NbRu7 intermetallic (Fm-3m) was studied in GFN1-xTB (tight binding), where its lowest zone-centre optic mode frequency (negative when imaginary) equals -34.79 cm⁻¹.
Within GGA-PBEsol, Nb4N3 (R-3m) is found to have a cell volume per atom of 12 Å^3/atom.
C12Cl8N4S2 (C2/m) (1 GPa) was studied in r²SCAN+rVV10, where its computed band-gap energy equals 0.2 eV.
the titanium nitride Ti3N (P6322) was studied in r²SCAN, where its ΔHf equals -1.1 eV per atom.
Within WC, Cu4Ag2Al9 intermetallic (P-1) is found to have a computed band-gap energy of 0.0 eV.
the chromium molybdenum oxide CrMoO6 (P4/mmm) (at the lattice parameters of WMoO6) was studied in r²SCAN, where its computed band-gap energy equals 0.0 eV.
Within r²SCAN, titanium digermanide (Pnma) (remark: doubtful: the cells may differ in a second way, such as a distortion that only some of them made, so their differences needn't come from the stated change) is found to have a mean density of states in a window of roughly ±0.4 eV centred on EF of 0.311 states/eV per atom.
Within GGA-PBEsol, PdCuGa2 intermetallic (P4/mmm) is found to have a mean density of states in a window of roughly ±0.2 eV centred on EF of 0.299 states/eV per atom and a mean carrier speed at the Fermi energy of 8.422 10⁵ m/s.
CuInSn intermetallic (F-43m) was studied in LAK, where its ΔHf equals 0.0 eV per atom.
VSnSe3Te (C2/m) (at the lattice parameters of VPtSe3Te) was studied in rev-vdW-DF2, where its total magnetic moment per atom equals 0.1 μ_B/atom.
the lead bismuth indium sulfide Pb2BiInS5 (Cmc21) was studied in r²SCAN, where its hole conductivity effective mass (directional harmonic mean) equals 0.592 m₀.
CsYS2 (P63/mmc) was studied in LDA, where its computed direct gap Eg,dir equals 2.559 eV.
Within r²SCAN, Ti4Se3S (C2) (at the lattice parameters of Zr4Se3S) is found to have a bulk modulus of 54 GPa.
Within LDA, Al2Ga2N3As (P3m1) (-3.6% uniaxial deformation along [0001]) is found to have a computed band-gap energy of 0.0 eV.
Within SCAN, AuAsS (Pca21) is found to have a computed direct gap Eg,dir of 0.980 eV.
NiAs-type CrS (P63/mmc) (on the lattice of NbS) was studied in GGA-PBEsol, where its mean density of states in a window of roughly ±0.2 eV centred on EF equals 0.857 states/eV per atom, its mean carrier speed at the Fermi energy equals 3.236 10⁵ m/s, its spin polarization near the Fermi level equals -14.44 % and its largest atomic spin magnetic moment equals 2.900 μ_B. In the lab, unstrained CrS (C2/c) shows an ordered moment of 3.4 μB (for Cr, 77 K).
RuCoCu2Al6 (P3m1) was studied in PET-OMat-S (machine-learned potential), where its lowest zone-centre optic mode frequency (negative when imaginary) equals 95.05 cm⁻¹.
Within GGA-PBEsol, Cd5HgO6 (C2/m) (+1.6% biaxial strain in the (001) plane, other dimensions held) is found to have a spectral reflectance at 589 nm of 24.36 %, an index of refraction n for 589 nm light of 2.755, an imaginary refractive index (589 nm) of 0.686, an index of refraction n for 193 nm light of 1.685 and an imaginary refractive index (193 nm) of 1.258.
Within r²SCAN+D3(BJ), HfSn2SSe5 (P3m1) (+0.75% uniaxial deformation along [1-100]) is found to have a hole conductivity effective mass (directional harmonic mean) of 0.599 m₀, a strain-induced change in total energy of 0.477 meV atom⁻¹ and a uniaxial stress (tension positive) of 0.838 GPa.
Within HSE06, the indium gallium sulfide In3GaS4 (P3m1) is found to have a computed direct gap Eg,dir of 1.579 eV.
MgMnTeO6 (P312) was studied in PBEsol+DMFT (remark: not the ground state), where its largest persistent d-electron local moment in the paramagnet equals 2.955 μ_B and its max. instantaneous d moment equals 3.156 μ_B.
Within HSE06+D3, antimony pentachloride (P63/mmc) (1.5 GPa) is found to have a computed band-gap energy of 2.9 eV.
Within GGA-PBEsol, HfV2C (Cmcm) is found to have a ΔHf of -0.4 eV per atom.
KCN (Cc) (at 0.5 GPa) was studied in PET-MAD-S 1.6+D3(BJ) (machine-learned potential), where its cell volume per atom equals 22 Å^3/atom.
Within PET-OMat-S (machine-learned potential), Sc3CoAg2 intermetallic (P4/mmm) is found to have a ΔHf of -0.3 eV per atom.
Within HSE06, MoP2 (C2/m) is found to have a mean density of states in a window of roughly ±0.2 eV centred on EF of 0.142 states/eV per atom.
Within HSE06+D3(BJ), C10H8Cl2AgI2N2 (P-1) (-3.6% biaxial strain in (001), no Poisson relaxation) is found to have a mean density of states in a window of roughly ±0.4 eV centred on EF of 0.099 states/eV per atom, a strain-induced change in total energy of 4.103 meV atom⁻¹ and a mean in-plane stress (negative in compression) of -1.563 GPa.
Co7In intermetallic (Fm-3m) (2.5 GPa) was studied in PBEsol+DMFT, where its largest persistent d-electron local moment in the paramagnet equals 0.794 μ_B, its max. instantaneous d moment equals 1.655 μ_B and its quasiparticle mass enhancement equals 2.241.
Within GGA-PBEsol, Al2GeS (I-42d) (2 GPa) is found to have a cell volume per atom of 21 Å^3/atom.
RbGdTe2 (R-3m) was studied in GGA-PBEsol, where its mass per unit volume equals 5.640 g/cm3, its average nearest-neighbor distance equals 3.224 Å, its cell parameter a equals 4.489 Å, its c lattice constant equals 25.20 Å and its ⟨d⟩ from the Gd site to its 6 NNs equals 3.098 Å.
Ge2C3 (C2/m) was studied in MS0, where its strong-absorption onset (α = 10 μm⁻¹) equals 2.788 eV, its spectral reflectance at 589 nm equals 29.75 %, its index of refraction n for 589 nm light equals 3.399, its imaginary refractive index (589 nm) equals 0.046, its index of refraction n for 193 nm light equals 3.018 and its imaginary refractive index (193 nm) equals 2.496.
SrPdCu4 (P-6m2) (+0.75% biaxial strain in the (0001) plane) was studied in GGA-PBEsol, where its computed band-gap energy equals 0.0 eV.